Computed values

crystal	space group	functional	unscreened plasma energy of free electrons [eV]	least unscreened plasma energy over polarisations [eV]	lowest plasmon [eV]	plasmonic quality −ε1/ε2 at 633 nm	sunlight absorbed by an opaque piece [%]	daylight through a 10 nm film [%]
orthorhombic LiBaTl<sub>4</sub>	Cmcm	r2SCAN meta-GGA	4.24	3.76	9.78	1.1	26	29
tetragonal Y<sub>2</sub>RhIn<sub>8</sub>	P4/mmm	r2SCAN meta-GGA	4.85	3.55	12.21	0.19	34	16